Within PBEsol, IrCu (space group Cmmm) (in the unit cell of CoCu) is found to have a mean distance to the nearest neighbour of 2.402 Å and a mean distance from the Ir site to its 14 nearest neighbours of 2.590 Å.
Within rev-vdW-DF2, CdGe2SnTe5 (space group P3m1) (in the unit cell of ZnGe2SnTe5) is found to have a mean distance to the nearest neighbour of 2.926 Å and a mean distance from the Cd site to its 3 nearest neighbours of 2.876 Å.
Within PBE+D3(BJ), TaS2 (space group P-3m1) (on the lattice of HfS2) is found to have a mean distance to the nearest neighbour of 2.523 Å and a mean distance from the Ta site to its 6 nearest neighbours of 2.523 Å.
Sn3SiS2Se6 (space group P-3m1) (in the unit cell of Sn3GeS2Se6) was studied in PBE+D3(BJ), where its mean distance to the nearest neighbour equals 2.643 Å and its mean distance from the Si site to its 6 nearest neighbours equals 2.558 Å.